## NiSiP2 (space group P3m1), (11-20) surface plane, 3.4 Å slab
r2SCAN+rVV10 results
computed band gap: 0.00 eV

## Mn6B2Si (space group Immm), neutral Si vacancy (10-fold site), 36-site supercell, all Δμ = 0 relative to the elemental phases
r²SCAN results
remark: doubtful: the cells may be in different spin or electronic states, so their differences needn't come from the stated change
energy of formation: -3.12 eV

## Zn3TaNb2F18 (space group Immm)
r²SCAN results
Ta–neighbour distance averaged over the 6 closest atoms: 1.952 Å

## ferroelectric LiNbO3 (space group R3c), In substituting for Nb, 1 in 8
PBEsol results
total magnetic moment per cell: 2 Bohr magnetons
largest local magnetic moment (spin contribution): 0.375 Bohr magnetons

## YHfCu4 (space group P4/mmm), Ag substituting for Cu (10-fold site), 12.5% Ag
BEEF-vdW results
density of states within about 0.4 eV of the Fermi energy: 0.441 states/eV per atom

## ScGa (space group Cmcm)
PET-MAD-S 1.6 (machine-learned potential) results
formation energy per atom: -0.71 eV/atom

## In2GaP2Sb (space group I-4m2), (100) surface, 6.3 Å film
SCAN+rVV10 results
remark: doubtful: it includes the strain energy of another functional's geometry
E_surf: 0.72 J/m²

## Zn6SSe5 (space group Pmm2), In on the Zn site (site 3 of 4), 1 of 24 replaced
HSE06 results
energy of substitution: 1.95 eV